Within LC-ωPBE, an N(Si)2 dangling-bond defect near the interfaces of Si3N4 with the polar faces of Al0.25Ga0.75N (3.3 Å into the amorphous Si3N4 from interface 2, the N face, (000-1), of Al0.25Ga0.75N against Si3N4, total charge 0, reaction: N• + H2 → N-H + H) (remark: one path at one site in one model; the released atom ends up bonded, not free; an end point may not be fully relaxed; the path dips below its end; not checked against measurements) is found to have an energy of the final state relative to the neutral dangling bond alone and H2 in the gas of -1.21 eV.
a Si dangling bond (backed by three C) near the interface of SiO2 on the polar faces of 4H-SiC (model 2) (0.7 Å into the 4H-SiC from interface 1, the Si face, (0001), of 4H-SiC against SiO2, total charge 0, reaction: Si• + H2 → Si-H + H) was studied in r2SCAN (remark: one path at one site in one model; the end is hardly a minimum; the same calculation in HSE06 missed its lab check), where its energy of the final state relative to the neutral dangling bond alone and H2 in the gas equals 1.05 eV.
Within r²SCAN+rVV10, a Si dangling bond (backed by three O) near the interface of SiO2 on Si(001) (model 4) (3.3 Å into the amorphous SiO2 from interface 1, total charge 0, reaction: Si• + H2 → Si-H + H) (remark: one path at one site in one model; the products have a lower arrangement; the same calculation in HSE06 missed its lab check) is found to have an energy of the final state relative to the neutral dangling bond alone and H2 in the gas of 0.28 eV.
an N(Si)2 dangling-bond defect near the interfaces of Si3N4 with the polar faces of GaN (1.8 Å into the amorphous Si3N4 from interface 2, the N face, (000-1), of GaN against Si3N4, total charge 0, reaction: among the atoms of N• + H2, a step that breaks N-H and N-H and forms N-H) was studied in RPBE (remark: one path at one site in one model; the products have a lower arrangement; not checked against measurements), where its energy of the final state relative to the neutral dangling bond alone and H2 in the gas equals 0.39 eV.
Within HSE06, a Si dangling bond (backed by two Si and one Ge) near the interface of nitrided SiO2 on Si0.75Ge0.25(110) strained to Si (0.6 Å into the Si0.75Ge0.25 from interface 1, total charge 0, reaction: Si• + H2 → Si-H + H) (remark: one path at one site in one model; the released atom ends up bonded, not free; an end point may not be fully relaxed; the path dips below its end; this method missed its lab check) is found to have an energy of the final state relative to the neutral dangling bond alone and H2 in the gas of 0.61 eV.